Compound	Symmetry	System	Functional	Remark	Result
amorphous In-Ga oxide (In:Ga = 1:2)	-	random O atom, defect-free	LAK with a full core hole on r²SCAN geometries	such values missed their lab check; a learned potential made the glass	site-averaged oxygen K-edge X-ray absorption onset for the 8 atoms bound to 2 indium and 2 gallium (taken at 0.25 Mb after 1 eV broadening and calibration to the experimental peak of ZnO) 532.24 eV; site-averaged oxygen K-edge X-ray absorption onset for the 4 atoms bound to 3 indium and 1 gallium (taken at 0.25 Mb after 1 eV broadening and calibration to the experimental peak of ZnO) 532.02 eV; site-averaged oxygen K-edge X-ray absorption onset for the 21 atoms bound to 1 indium and 2 gallium (taken at 0.25 Mb after 1 eV broadening and calibration to the experimental peak of ZnO) 532.41 eV; O K-edge NEXAFS centroid position (528 to 548 eV, broadened by 1 eV, energy axis calibrated on the experimental ZnO peak, mean of 64 absorbing sites) 538.65 eV; center of gravity of the O K-edge absorption spectrum between 528 and 548 eV (broadened by 1 eV, calibrated against the measured peak of ZnO, lowest of 64 sites) 537.95 eV; highest of 64 site-resolved oxygen K-edge absorption centroids (taken from 528 to 548 eV, spectra broadened by 1 eV and calibrated to the experimental ZnO peak) 539.51 eV
F⁻-induced Si–N bond scission in Si(NH2)2(OH)-NHSiH3 (a cluster representing silicon nitride) in water	-	2 additional explicit H₂O, etchant at 1 mol L⁻¹, associative reaction path	LC-ωPBE-D3(BJ)/SMD//B3LYP-D4	this method missed its lab check; the change with temperature is unreliable; ωB97M-V's Si-N barriers are far below those from measured etch rates	base-10 logarithm of the per-bond Eyring rate in s⁻¹ at 80 °C and an etchant concentration of 1 mol L⁻¹ 1.2
the aqueous oxidation of the Si-H bond of Si(SiH3)(OH)2-H (a cluster model of silicon) by H2O2 with F⁻	-	3 further explicit waters, etchant at 1 mol/L, its parts already together, multistep oxidation	DLPNO-CCSD(T)/CBS//B3LYP-D4 plus ωB97M-V/SMD solvation	this method missed its lab check; the change with temperature is unreliable	per-bond log10 TST rate (rate in s⁻¹) for 1 M preassociated etchant at T = 80 °C -2.3
zircon-type hafnium silicate	-	La_{Hf}-P_{Si}, charge 0, C2v symmetry, local vibrational mode: the only one	DFT (r2SCAN)	its lab check passed, but had no case like this; may lie within the host's longitudinal optical band	harmonic wavenumber ν̃ 1139 cm-1
gas-phase reaction Ta(CH3)3ClF + HF → Ta(CH3)3F2 + HCl	-	-	ωB97X-D3(BJ)	-	internuclear separation of the reacting Ta–Cl bond in the first reactant 2.34 Å; Mayer bond index for the Ta-Cl bond that reacts in the first reactant 1.12; first reactant's Hirshfeld charge on tantalum 0.74 e; r(H-F) for the reacting bond of reactant 2 0.93 Å; second-reactant Mayer bond order for the H–F bond that undergoes reaction 0.97
Ge vacancy near the interface of pseudomorphic Si on Si0.75Ge0.25(001)	-	z = 7.5 Å into Si0.75Ge0.25, with z = 0 at interface 1, site surrounded by 2 Ge and 2 Si nearest neighbours	HISS	one site in one model; includes a wider rearrangement of the stack; the same calculation in HSE06 missed its lab check	spacing of the (q/q−1) and (q+1/q) charge transition levels, U_eff = ε(q/q−1) − ε(q+1/q), at q = +1 0.33 eV; spacing of the (q/q−1) and (q+1/q) charge transition levels, U_eff = ε(q/q−1) − ε(q+1/q), at q = 0 0.30 eV
amorphous Ga-Zn-O with Ga:Zn = 1:1	-	O atom (neighbours Ga at 1.86 Å (which has 4 O), Ga at 1.94 Å (4 O), Zn at 2.10 Å (4 O), Zn at 2.25 Å (5 O); 2.4 Å from the defect) at an O vacancy holding one H (charge +1; as H on metal; the missing O was bonded to 1 Ga and 2 Zn; nearest metals Zn at 2.0 Å, Ga at 2.1 Å, Zn at 2.3 Å, Ga at 2.9 Å and Ga at 3.2 Å)	DFT (r2SCAN)	such values missed their lab check; a learned potential made the glass; the sign means little, as η is near 1	¹⁷O quadrupolar coupling constant C_Q 2.07 MHz; η (EFG) 0.84
w-aluminum nitride	-	Ti_{Al}-Zn_{Al}, charge 0, atom: Zn with 4 N at 2.00 to 2.07 Å, part of the defect	HSE06 ΔSCF on r²SCAN geometries	such values missed their lab check, which had only other elements	Zn 2p core-level shift with respect to Zn_Al in the -1 charge state 0.64 eV
amorphous mixed oxide of indium, gallium and zinc in the atomic proportions 10:1:1	-	O atom (bonded to 3 In and 1 Zn; 3.96 Å from the defect) at interstitial H (charge -1; as H on metal; nearest metals In at 1.8 Å, Zn at 2.7 Å, In at 2.9 Å, In at 3.3 Å and Ga at 3.3 Å)	DFT (r2SCAN)	such values missed their lab check; a learned potential made the glass; the structure isn't a minimum in HSE06; usually not the lowest form at this charge; the sign means little, as η is near 1	¹⁷O quadrupolar coupling constant C_Q 1.15 MHz; η (EFG) 0.91
cubic gallium arsenide	-	Si_{As}-Sn_{Ga}, defect charge of 0	DFT (r2SCAN)	-	average partial charge from Bader analysis of 3 gallium atoms 3.0 Å away from the defect center 0.51 e; average partial charge from Bader analysis of 3 arsenic atoms 3.3 Å away from the defect center -0.68 e; average partial charge from Bader analysis of 5 arsenic atoms 4.2 Å away from the defect center -0.67 e; average partial charge from Bader analysis of 3 arsenic atoms 5.0 Å away from the defect center -0.67 e
bare RuAl(110)	-	N atom (in C8H24N4Ta; bonded to 2 C and Ta, and to Ru of the surface; one of 2 alike) of reacted Ta(NMe2)5 (split into C8H24N4Ta (on Al and Ru), C2H5N (on Al and Ru) and H (on Ru)), coverage 1.00 per nm²	RPBE ΔSCF on r²SCAN+rVV10 geometries	not checked against measurements; other products may be lower	core-level N 1s binding-energy shift (relative to N bonded to 2 C and Ta in gaseous Ta(NMe2)5, a mean over 5 such atoms, after adding the adsorbate-free surface's work function) 0.29 eV
C-type (bixbyite) In2O3(111) without adsorbates	-	C atom (bonded to H and 2 O, and to O of the surface) of intact adsorbed HCOOH, surface coverage 0.56 nm⁻²	r²SCAN on r²SCAN+rVV10 geometries	at best metastable, as a reacted form is lower; a bond of the surface opens	Bader charge on C in the ground state 1.64 e; Bader charge on C in the core-hole state, including the charge of the hole 0.45 e; increase in the adsorbate's Bader electron population with the core hole (an overestimate of the charge transfer) 0.82
clean Mo(110)	-	band of the in-plane vibration of H bonded to three Mo (mixed with the up-and-down vibration of H bonded to three Mo; 2 modes per cell) at the reacting site after the step NH2* → NH* + H* (earlier: NH2 is adsorbed alone), in-plane cell area of 1.1 nm²	DFT (PBEsol)	such values missed their lab check in r2SCAN+rVV10; the product may have lower forms	intensity-weighted ⟨ν̃_harm⟩ 805 cm-1
α-cristobalite SiO2(101) surface with 4.9 single silanol groups per nm²	-	C atom (in C7H9Mn; bonded to 3 H and C) of the adsorbed product of the step O-H* + Mn(EtCp)2 → O-Mn(EtCp)* + EtCpH, surface coverage 0.61 nm⁻²	HSE06 ΔSCF on r²SCAN+rVV10 geometries	its lab check passed, but had no case like this; the product may have lower forms	binding energy Eb of the carbon 1s level with respect to the vacuum level of the surface without adsorbates (calibrated to one measured line) 289.81 eV
aminated monoclinic HfO2(001) (bridging NH2: 3.8 nm⁻², bridging OH: 3.8 nm⁻²)	-	surface N atom (bonded to 2 H, O and Hf; donating an H bond to F; 0.2 Å above the adsorbate-free surface's top heavy atom) beside reacted ClF3 (split into ClF (with no bond to the surface) and 2 × F (on Hf)), surface coverage 0.95 nm⁻²	PBEsol ΔSCF on r²SCAN+rVV10 geometries	its lab check passed, but had no case like this; the surface is metastable, as it has a lower form; other products may be lower; less sure, as electrons probably drifted into a level that the hole pulls down	binding energy Eb of the nitrogen 1s level with respect to the vacuum level of the surface without adsorbates (calibrated to one measured line) 405.66 eV
amorphous mixed oxide of indium, gallium and zinc in the atomic proportions 1:3:6	-	Zn atom (bonded to 4 O and 1 H; to 4 O without the defect; 1.93 Å from the defect) at interstitial H (charge -1; as H on metal; nearest metals Zn at 1.7 Å, Zn at 1.8 Å, Zn at 1.9 Å, Zn at 2.4 Å and Ga at 3.1 Å)	LAK on r²SCAN geometries	such values missed their lab check; a learned potential made the glass; usually not the lowest form at this charge; includes a lasting rearrangement of the glass	⁶⁷Zn C_Q -7.2 MHz
amorphous In-Zn-O with In:Zn = 5:1	-	In atom (bonded to 5 O; 2.69 Å from the defect) at interstitial H (charge -1; as a hydroxyl; nearest metals Zn at 2.3 Å, Zn at 2.6 Å, In at 2.7 Å, In at 2.7 Å and In at 3.0 Å)	DFT (r2SCAN)	such values missed their lab check, which had only other elements; a learned potential made the glass; it may ionize in a larger cell; metals trap two of the electrons, and in HSE06 such forms are almost never as stable as charge +1; includes a lasting rearrangement of the glass	¹¹⁵In NMR quadrupolar coupling parameter C_Q 266 MHz; η (EFG) 0.58
bare α-Al2O3(0001)	-	reaction Zr(NEtMe)4 → Zr(NEtMe)3* + NEtMe* (dissociative adsorption), in-plane supercell area of 1.37 nm²	r²SCAN+rVV10	-	product bond length r(Zr–O) for the newly formed bond 2.36 Å; product bond length r(N–Al) for the newly formed bond 1.83 Å
tetragonal SrTiO3	I4/mcm	Ag on Ti's site, charge -2, spin 1/2, about Ci symmetry, nucleus: Ti with 6 O at 1.84 to 2.01 Å, 3.89 Å from the atom with the most spin, mean of 2 alike	r²SCAN on HSE06 geometries	some of the distortion may be the host's own	integrated spin magnetization in the atom's Voronoi volume 0.023 electrons
cubic Sc2O3	Ia-3	Mg on Sc's site, on the 24d site with 6 O neighbours at a mean 2.12 Å	hybrid DFT (HSE06)	a further charge may be stable; not checked against measurements	highest stable charge state 1 e
AlMe2(OiPr) adsorbed on Ge(100)-(2×1), with one OH and one H on each dimer, and every OH on the same side of the row	-	undissociated, 0.78 molecules/nm²	r²SCAN+rVV10	-	Q_Bader(adsorbate), net 0.04 e; ΔE_vac on adsorption 0.26 eV
the reaction SiH3SiH2SiH2* → SiH3SiH2* + SiH2* on Mo/Si-terminated tetragonal MoSi2(110)	-	-	harmonic transition-state theory on optB88-vdW//rev-vdW-DF2	the same calculation in rev-vdW-DF2 missed its lab check on barriers; a bond is so stretched that an adsorbate may be little more than its pieces	log10 of the forward rate constant in s⁻¹ at 200 °C 9.0; log10 of the forward rate constant in s⁻¹ at 300 °C 9.7; log10 of the forward rate constant in s⁻¹ at 400 °C 10.2
α-AlF3(01-12) at the hexacoordinated surface site	-	reaction Al(hfac)2* + F* + Hhfac(g) → Al(hfac)3* + HF(g) at a top Al atom (originally bonded to 6 F), surface area of 1.92 nm² per cell	HSE06-D3(BJ)//r²SCAN+rVV10	not checked against measurements; a state may be metastable	ΔE_rxn for the ligand-uptake step 1.43 eV
monoclinic zirconium dioxide	-	Cl_{O}-H_{i}, charge +1, spin 1/2, on the O site with 3 Zr at a mean 2.09 Å, about C1 symmetry, nucleus: Zr with 7 O at 2.05 to 2.29 Å, 3.17 Å from the atom with the most spin	r²SCAN on HSE06 geometries	this charge is never the stable one	integrated spin magnetization in the atom's Voronoi volume 0.135 electrons